DFT results

* ScSbGa4Al2N8 in I-4m2, tetragonal: PBEsol (remark: doubtful: it includes the strain energy of another functional's geometry) ΔHf -0.8 eV/atom
* ZnMgO2 in R-3m, rhombohedral: SevenNet-0 (machine-learned potential) ΔHf -2.0 eV/atom
* TaBiSe4 in Cmmm, orthorhombic: MACE-MPA-0 (machine-learned potential) ΔHf -0.4 eV/atom
* Rb3CsSe6 in Cm, monoclinic: LAK (remark: doubtful: it includes the strain energy of another functional's geometry) ΔHf -1.0 eV/atom
* Ta2ScLaO8 in Cm, monoclinic: r2SCAN (remark: doubtful: it includes the strain energy of another functional's geometry) ΔHf -3.4 eV/atom
* HfZr2Pb3O9 in Pm, monoclinic: PBE (remark: doubtful: it includes the strain energy of another functional's geometry) ΔHf -2.5 eV/atom
* NiPd2Sb in Pmma, orthorhombic: PBE ΔHf -0.3 eV/atom
* LaGaAl2Sb4 in Cm: PBEsol (remark: doubtful: it includes the strain energy of another functional's geometry) ΔHf -0.2 eV/atom